DFT results

Task: estimate the r2SCAN with spin–orbit coupling result for n-type conduction in strontium orthosilicate (Fddd).
Answer: thermoelectric power (TEP) at room temperature with doping of 1e+18 per cubic centimetre -388 μV/K, thermoelectric power (TEP) at room temperature with doping of 1e+19 per cubic centimetre -198 μV/K and thermoelectric power (TEP) at room temperature with doping of 1e+20 per cubic centimetre -61 μV/K

Task: estimate the r2SCAN with spin–orbit coupling result for p-type carriers in sodium trichloromercurate (Pnma).
Answer: thermoelectric power (TEP) at room temperature with doping of 1e+18 per cubic centimetre 651 μV/K, thermoelectric power (TEP) at room temperature with doping of 1e+19 per cubic centimetre 452 μV/K, thermoelectric power (TEP) at room temperature with doping of 1e+20 per cubic centimetre 254 μV/K and thermoelectric power (TEP) at room temperature with doping of 1e+21 per cubic centimetre 65 μV/K

Task: estimate the r2SCAN+rVV10 result for chromium(II) hydrazinium sulfate (P-1).
Answer: rms vibrational amplitude of H in the a direction at 298 K 0.173 angstrom, rms displacement of H along the b axis at 298 K 0.179 angstrom, rms displacement of H along c at 298 K 0.180 angstrom, rms vibrational amplitude of S in the a direction at 298 K 0.094 angstrom, rms displacement of S along the b axis at 298 K 0.104 angstrom and rms displacement of S along c at 298 K 0.109 angstrom

Q: What does r2SCAN+rVV10 give for Ba2SiTe2S2 (P21/m) (at 300 K)?
A: The frequency ω at which the normalized cumulative κ_L of 100 nm grains reaches 50% is 37 1/cm and the frequency ω at which the normalized cumulative κ_L of 100 nm grains reaches 90% is 84 1/cm.